## zircon-type hafnium orthosilicate, substitutional cobalt impurity at the hafnium site, μ_tot(q = 0) = 5 μB, μ_tot(q = -1) = 4 μB
HISS results
mass-weighted structural difference ΔQ = (Σ mi ΔR_i²)^½ between charge states 0 and -1: 2.92 amu^½ Å
ΔR_max between charge states 0 and -1: 0.16 angstrom

## gaseous MgCpCl⁻, doublet, anion of: chloro(cyclopentadienyl)magnesium
ωB97X-D3(BJ) results
shortest Mg–C bond length (central atom to ligand): 2.415 angstrom
center-to-ligand d_max(Mg–C): 2.536 angstrom
r(Mg-Cl): 2.342 angstrom
angle between the Mg–Cl bond and the Mg–Cp centroid vector: 124 deg